Within HISS, the rhombohedral Y₄Ag₂ZnAl (101̄0) surface (space group R3̄m) (5.8 Å film) is found to have a N(E) within ~0.2 eV of EF of 0.580 states/eV per atom.
Within hybrid DFT (HSE06), monoclinic Fr₆H₂Br₃F (space group Cm) is found to have a mean atomic volume of 43 Å³/atom.